DFT results

1. amorphous In-Ga-Zn oxide (In:Ga:Zn = 4:1:1), O atom (bonded to 4 In; 2.71 Å from the defect) at an O vacancy (charge +2; the missing O was bonded to 4 In; nearest metals In at 2.2 Å, In at 2.5 Å, In at 2.5 Å, In at 2.6 Å and In at 3.1 Å): HSE06 on r²SCAN geometries (remark: such values missed their lab check; a learned potential made the glass) ¹⁷O quadrupolar coupling constant C_Q 3.16 MHz
2. amorphous Ga-Zn-O with Ga:Zn = 1:5, O atom (bonded to 1 Ga and 2 Zn at 1.81 to 1.95 Å), pristine, quenched model 3: LAK on r²SCAN geometries (remark: such values missed their lab check; a learned potential made the glass) ¹⁷O quadrupolar coupling constant C_Q -4.42 MHz
3. amorphous In-Ga-O with In:Ga = 1:2, O atom (bonded to 1 In and 2 Ga; 2.32 Å from the defect) at interstitial H (charge -1; as H on metal; nearest metals Ga at 1.6 Å, Ga at 1.8 Å, Ga at 2.9 Å, Ga at 3.1 Å and In at 3.2 Å): DFT-r2SCAN (remark: such values missed their lab check; a learned potential made the glass; usually not the lowest form at this charge; includes a lasting rearrangement of the glass) ¹⁷O quadrupolar coupling constant C_Q 5.83 MHz, EFG asymmetry parameter η 0.21
4. amorphous 2:1:3 indium-gallium-zinc oxide, O atom (bonded to 1 In, 1 Ga and 1 Zn at 1.86 to 2.15 Å), pristine, quenched model 6: r²SCAN with semicore states (remark: such values missed their lab check; a learned potential made the glass) ¹⁷O quadrupolar coupling constant C_Q 5.09 MHz
5. amorphous In-Zn-O with In:Zn = 1:5, O atom (bonded to 2 In and 2 Zn; 3.99 Å from the defect) at interstitial H (charge -1; as H on metal; nearest metals In at 1.8 Å, Zn at 1.8 Å, Zn at 2.8 Å, Zn at 2.9 Å and Zn at 3.0 Å): HSE06 on r²SCAN geometries (remark: such values missed their lab check; a learned potential made the glass; usually not the lowest form at this charge) ¹⁷O quadrupolar coupling constant C_Q -2.38 MHz
6. amorphous 3:1:1 indium-gallium-zinc oxide, O atom (bonded to 2 In and 2 Zn; 3.93 Å from the defect) at an O vacancy holding one H (charge +1; as H on metal; the missing O was bonded to 2 In and 2 Zn; nearest metals Zn at 1.7 Å, Zn at 1.8 Å, In at 2.5 Å, In at 2.7 Å and Zn at 3.6 Å): LAK on r²SCAN geometries (remark: such values missed their lab check; a learned potential made the glass) ¹⁷O quadrupolar coupling constant C_Q 2.61 MHz
7. amorphous Ga-Zn-O with Ga:Zn = 1:1, O atom (bonded to 3 Ga; to 2 Ga and 1 Zn without the defect; 3.12 Å from the defect) at interstitial H (charge -1; as H on metal; nearest metals Ga at 1.5 Å, Zn at 2.8 Å, Zn at 2.9 Å, Ga at 3.1 Å and Ga at 3.2 Å): DFT-r2SCAN (remark: such values missed their lab check; a learned potential made the glass; usually not the lowest form at this charge) ¹⁷O quadrupolar coupling constant C_Q -5.29 MHz, EFG asymmetry parameter η 0.56
8. amorphous Ga-Zn oxide (Ga:Zn = 5:1), O atom (bonded to 3 Ga; to 2 Ga without the defect; 2.82 Å from the defect) at an O vacancy holding one H (charge +1; as H on metal; the missing O was bonded to 3 Ga; nearest metals Ga at 1.6 Å, Ga at 1.9 Å, Ga at 3.0 Å, Ga at 3.2 Å and Ga at 3.6 Å): LAK on r²SCAN geometries (remark: such values missed their lab check; a learned potential made the glass; includes a lasting rearrangement of the glass) ¹⁷O quadrupolar coupling constant C_Q 6.21 MHz